Task: estimate the r2SCAN+rVV10 result for Cs₂RbInP₂ (Ibam).
Answer: Bader partial charge averaged over Cs sites 0.70 e, Bader partial charge averaged over Rb sites 0.71 e, Bader partial charge averaged over In sites 0.77 e and Bader partial charge averaged over P sites -1.44 e

Task: estimate the r2SCAN result for Zr₂CuZn₁₆ (R3m).
Answer: Bader partial charge averaged over Zr sites 1.47 e, Bader partial charge averaged over Cu sites -0.29 e and Bader partial charge averaged over Zn sites -0.17 e